Simulation summary

compound, space group, system, functional, theoretical band gap [eV], experiment
β-Si3N4, "P63/m, #176", "(0001) surface, film thickness 5.9 Å", HSE06@PBE, 3.63, bulk Si3N4 (amorphous): band gap = 5.0 eV (approximate value)
ordered KCd0.5Zn0.5Bi, "P-6m2, #187", "(11-20) surface, film thickness 9.6 Å", r2SCAN meta-GGA, 0.87, -